First-principles data

r2SCAN predicts that CrNiSe2 in P-31m (using the TiCrSe2 cell parameters) has a theoretical energy gap of 0.0 eV.
HSE06 gives Cs2SrZnBi2 in P-4m2 a theoretical energy gap of 0.6 eV.